DFT results

optB86b-vdW gives a stack of α-In2Se3-type Ga2Se3 (fourfold side down), α-In2Se3-type Ga2Se3 (fourfold side up) and α-In2Se3-type Ga2Se3 (fourfold side up) (bottom to top) in AbBcA BaCcB CbAaC stacking (sites lettered from the bottom, anions in capitals) (remark: not checked against measurements; rough, as the gap is nearly or fully closed) a valence band maximum relative to the vacuum above of -4.112 eV and a conduction band minimum relative to the vacuum above of -4.072 eV.

harmonic transition-state theory on r2SCAN+rVV10//rev-vdW-DF2 predicts that the CH2C(CH2)CH2O* + O* → CH2C(CH)CH2O* + OH* step on the (10-15) surface of Ru (remark: the same calculation in rev-vdW-DF2 missed its lab check on barriers) has a log10 of the forward rate constant in s⁻¹ (200 °C, per site at unit coverages) of -3.1, a log10 of the forward rate constant in s⁻¹ (300 °C, per site at unit coverages) of -0.3, a log10 of the forward rate constant in s⁻¹ (400 °C, per site at unit coverages) of 1.7 and a log10 of the backward rate constant in s⁻¹ (300 °C, per site at unit coverages) of 1.5.

PBE0-D3(BJ)//ωB97X-D3(BJ) gives the gas-phase dissociative ionization e⁻ + n-Si4H10 → SiH3SiH2SiH2SiH2 + H⁺ + 2 e⁻ (parent molecule: tetrasilane) (remark: not checked against measurements) a thermochemical threshold energy at 0 K of 17.19 eV.

r2SCAN on r2SCAN+rVV10 geometries predicts that a free-standing (101) slab of tetragonal (P42/nmc) ZrO2 with 5 cation layers (indexing cell 3.6 Å × 3.6 Å × 5.2 Å, H2O uptake of 6 per 45 Å² per side) (remark: the same calculation in r2SCAN+rVV10 missed its lab check) has a surface energy (mean of both faces, relative to the crystal and free H2O at 0 K) of -0.82 J/m² and an energy change from the bare film (per H2O taken up, negative if favorable) of -0.973 eV.

r2SCAN+rVV10 predicts that Al,V co-doped antipolar orthorhombic Pbca ZrO2 with 9.38% Al and 9.38% V on the cation sites (fully relaxed, single Zr26Al3V3O64 SQS) has an effective coordination number of Al of 4.9, a mean bond length of Al of 1.905 Å, an effective coordination number of Zr of 6.7, a mean bond length of Zr of 2.139 Å, an effective coordination number of V of 4.2 and a mean bond length of V of 1.807 Å.

r2SCAN on r2SCAN+rVV10 geometries gives the reaction Si-H + HBr → Si-Br + H2 of one molecule with one Si-H bond in hydrogenated amorphous silicon carbonitride (a-SiCN:H, 39 at.% H, Si36N22C28H54 cell) (one site selected as typical, initial bond length 1.47 Å, attacked Si linked to 1 H and 3 N, leaving-group H to 1 Si) (remark: the same calculation in r2SCAN+rVV10 missed its lab check on reaction energies; the glass is a bond-switching model) a reaction energy (from the free gas and the empty glass, with the by-product removed to the gas, negative if favourable) of -0.28 eV.

DFT (LDA) predicts that antiparallel BL PtSe2 in the AbC AcB → AbC BaC sliding transition (biaxial strain ε = -4%, site order: bottom to top, uppercase = anion) (remark: not checked against measurements) has a lattice constant (fixed at the lone layer's with this strain) of 3.531 Å, a change in the electrostatic potential step (vacuum above minus below) of -203.2 mV, a switchable 2D polarization (half the magnitude of the change in the vertical dipole per area) of 0.900 pC/m, a sliding barrier of 28.35 meV per unit cell, a sliding barrier per area of 2.625 meV/Å² and a peak interlayer shear stress of 667 MPa.

DD-r2SCAN gives S on N's site in wurtzite GaN in P63mc (in its lowest form at each charge) (remark: not checked against measurements) a relaxation volume (charge +1, Fermi level at the valence band top) of 12.6 Å³, a relaxation volume (charge +1, Fermi level at the conduction band bottom) of 18.7 Å³, a slope of the formation energy with tensile biaxial strain in the (001) plane (charge +1, Fermi level at the valence band top) of -273 meV/% and a slope of the formation energy with tensile strain under uniaxial stress along [100] (charge +1, Fermi level at the valence band top) of -92 meV/%.

DFT-r2SCAN gives an O atom (bonded to 1 In and 2 Ga at 1.87 to 2.12 Å) in amorphous ternary oxide containing indium and gallium in a mole ratio of 1 to 5 (pristine, quenched model 1) (remark: such values missed their lab check; a learned potential made the glass) a quadrupole coupling C_Q of ¹⁷O of 5.81 MHz and a field-gradient asymmetry η of 0.56.

PBEsol ΔSCF on r2SCAN+rVV10 geometries gives a Sn atom (in C6H18N3Sn; bonded to 3 N, and to Rh of the surface) of reacted Sn(NMe2)4 (split into C6H18N3Sn (on Rh) and C2H6N (on Rh)) on bare Rh(111) (coverage 1.01 per nm²) (remark: not checked against measurements; other products may be lower) a core-level Sn 3d5/2 binding-energy shift (relative to Sn bonded to 4 N in gaseous Sn(NMe2)4, after adding the adsorbate-free surface's work function) of -0.54 eV.

r2SCAN with HSE06 band edges gives a Be-on-Al substitution in CuAu-ordered Ga0.5Al0.5As (atomically ordered alloy) (remark: this method missed its lab check) a highest stable charge of 0.00 e and a lowest stable charge of -1 e.

r2SCAN-D4//ωB97X-D3(BJ) gives gaseous AlMe2(NiPr2) (name: (diisopropylamido)dimethylaluminium) (remark: not checked against measurements; the ion is at best metastable) an adiabatic electron affinity of -0.05 eV and an anion vertical detachment energy of 0.59 eV.

LAK ΔSCF on r2SCAN geometries predicts that an In atom (with a share of the trapped electrons; neighbours O at 2.15, 2.18, 2.21, 2.22 and 2.25 Å; nearest metal In at 2.89 Å; 2.55 Å from the defect) at interstitial H (charge -1; as a hydroxyl; nearest metals Zn at 2.3 Å, Zn at 2.5 Å, In at 2.5 Å, In at 2.8 Å and Ga at 3.0 Å) in amorphous In-Ga-Zn oxide (In:Ga:Zn = 3:1:1) (remark: not checked against measurements; a learned potential made the glass; metals trap two of the electrons, and in HSE06 such forms are almost never as stable as charge +1; includes a lasting rearrangement of the glass; without the cell's charged background, about 0.2 eV higher per unit of positive charge) has a core-level In 3d binding-energy shift (relative to its element's mean in the defect-free film) of -0.08 eV.

B3LYP-D4/C-PCM predicts that the first transition state in the aqueous cleavage of the Sn-O bond of Sn(OH)3-OIn(OH)2(H2O) (a cluster model of an oxide of In, Ga, Zn or Sn, such as IGZO or ITO) by H3PO4 (3 further explicit waters, etchant at 1 mol/L, a path on which the metal first binds the new group; at this point: Sn-O forms) has a Sn-O distance (bond to the leaving group) of 2.094 Å, a magnitude of the imaginary frequency of 65 cm-1, a Sn-O distance (forming bond) of 2.989 Å and an angle between the forming bond and the bond to the leaving group of 71 degrees.

DFT-HSE06 predicts that P on Ge's site in diamond-cubic Ge in Fd-3m (charge +1) has an on-site force constant of P (in any direction) of 11.3 eV/Å².

LAK on r2SCAN geometries gives a Zn atom (bonded to 4 O; 3.55 Å from the defect) at an O vacancy holding one H (charge +1; as H on metal; the missing O was bonded to 3 In and 1 Zn; nearest metals In at 1.8 Å, In at 2.5 Å, In at 2.8 Å, In at 2.9 Å and Zn at 3.0 Å) in low-density a-InGaZnO4 model with ρ = 5.53 g·cm⁻³ (remark: such values missed their lab check; a learned potential made the glass) a quadrupole coupling C_Q of ⁶⁷Zn of -21.7 MHz.